Computed values

| crystal | symmetry | theory | result |
|---|---|---|---|
| Sr8La3Ru3O21 (strontium lanthanum ruthenium oxide) | No. 1 | DFT-r2SCAN | average Sr Bader charge 1.60 e; average La Bader charge 2.13 e; average Ru Bader charge 2.13 e; average O Bader charge -1.22 e |
| intermetallic Zr6AuBi | No. 200 | DFT-r2SCAN | average Zr Bader charge 0.65 e; average Au Bader charge -2.34 e; average Bi Bader charge -1.55 e |
| BaCuSnAs2 (barium copper tin arsenide) | No. 12 | r2SCAN+rVV10 | average Ba Bader charge 1.32 e; average Cu Bader charge 0.15 e; average Sn Bader charge 0.33 e; average As Bader charge -0.90 e |
| CaCrGe2O6 | No. 14 | r2SCAN+U | average Ca Bader charge 1.65 e; average Cr Bader charge 1.49 e; average Ge Bader charge 2.45 e; average O Bader charge -1.34 e |
| La2Pd21Si6 (lanthanum palladium silicide) | No. 225 | DFT-r2SCAN | average La Bader charge 1.62 e; average Pd Bader charge -0.42 e; average Si Bader charge 0.94 e |
| intermetallic Ti3V3Pt2 | No. 155 | DFT-r2SCAN | average Ti Bader charge 1.16 e; average V Bader charge 0.53 e; average Pt Bader charge -2.53 e |
| YbZn2(PO4)2 | No. 2 | DFT-r2SCAN | average Yb Bader charge 1.80 e; average Zn Bader charge 1.38 e; average P Bader charge 3.86 e; average O Bader charge -1.53 e |
| Zr2Pd3Ag | P4mm | DFT-r2SCAN | average Zr Bader charge 1.72 e; average Pd Bader charge -0.95 e; average Ag Bader charge -0.59 e |
| CuAl2 | I41/amd | DFT-r2SCAN | average Cu Bader charge -1.42 e; average Al Bader charge 0.71 e |
| Ca2CoCuN (calcium cobalt copper nitride) | No. 123 | DFT-r2SCAN | average Ca Bader charge 1.35 e; average Co Bader charge 0.01 e; average Cu Bader charge -1.13 e; average N Bader charge -1.57 e |
| ordered W0.5Mo0.5Cr7 | No. 123 | DFT-r2SCAN | average W Bader charge -0.78 e; average Mo Bader charge -0.49 e; average Cr Bader charge 0.09 e |
| SrNiPN | No. 129 | DFT-r2SCAN | average Sr Bader charge 1.48 e; average Ni Bader charge 0.05 e; average P Bader charge 0.47 e; average N Bader charge -2.00 e |
| Ir2PtGe4 (iridium platinum germanide) | No. 12 | DFT-r2SCAN | average Ir Bader charge -0.74 e; average Pt Bader charge -0.80 e; average Ge Bader charge 0.57 e |
| Ho2Mn12P7 (holmium manganese phosphide) | No. 174 | DFT-r2SCAN | average Ho Bader charge 1.59 e; average Mn Bader charge 0.58 e; average P Bader charge -1.45 e |
| Pt6Cu5Ga | Immm | DFT-r2SCAN | average Pt Bader charge -0.49 e; average Cu Bader charge 0.40 e; average Ga Bader charge 0.94 e |
| Ti4Sb3 (titanium antimonide) | No. 220 | DFT-r2SCAN | average Ti Bader charge 1.10 e; average Sb Bader charge -1.46 e |